DFT results

Experimentally, TeO2 (P41212) has an optical gap of 3.5 eV. When alpha-tellurium dioxide (P4₁2₁2) is calculated with PBEsol, the calculated bandgap is 2.9 eV.